CaY3Al2 [#51] by r2SCAN → volume 27.0 Å³ per atom
Sc2Zr [C2/m] by r2SCAN → mean Bader charge (Sc) 0.78 e, mean Bader charge (Zr) -1.56 e
Co3Sn4 [#12] by r2SCAN → magnetic moment 0.00 μB per atom
C10H12O2S4W [#2] by r2SCAN+rVV10 → electron effective mass 7.30 electron masses
Pd6CuSn2 [P42/mnm] by r2SCAN → calculated band gap 0.00 eV
Rh3Zn5 [#139] by r2SCAN → plasma frequency 5.47 eV, rms Fermi velocity 7.99 ×10⁵ m/s, resistivity times mean free path 13.6 ×10⁻¹⁶ Ω m², lowest plasma frequency 4.67 eV, highest plasma frequency 5.82 eV, resistivity times mean free path along best axis 11.7 ×10⁻¹⁶ Ω m²
TiMo8 [#139] by r2SCAN → reflectance (450 nm) 57 %, reflectance (550 nm) 59 %, reflectance (633 nm) 59 %, reflectance (650 nm) 60 %
Hf2ON2 [#1] by r2SCAN shifted to the HSE06 gap → onset of direct absorption at 1 per μm 3.73 eV, calculated onset above band gap 0.53 eV, onset of direct absorption at 10 per μm 4.28 eV, direct absorption at 589 nm 0.00 per μm, efficiency of an ideal solar cell 0.5 μm thick by direct absorption 0.8 %
LiSr2La2RuO8 [#44] by r2SCAN → formation energy -2.79 eV per atom
MnN2Cl2 [C2/m] by r2SCAN+rVV10 → energy above hull 5 meV/atom, cohesive energy 4.15 eV/atom, density 2.39 g/cm³
Mn3Fe [#25] by r2SCAN → magnetic moment 0.00 μB per atom
NiAuZn2 [#139] by r2SCAN → width of hyperbolic range 0.00 eV, mean interband ε2 from 800 to 2500 nm 18
C8H8Br2N2O3 [Cc] by r2SCAN+rVV10 → energy above hull 472 meV/atom, cohesive energy 4.52 eV/atom, density 2.26 g/cm³
Sc3MgN [#221] by r2SCAN → interband ε2 (3 eV) 16, interband ε2 (5 eV) 6.9
PaPoO [P4/nmm] by r2SCAN+rVV10 → magnetic moment 0.33 μB per atom
FrPtTl [C2/m] by r2SCAN → interband ε2 (3 eV) 9.7, interband ε2 (5 eV) 3.1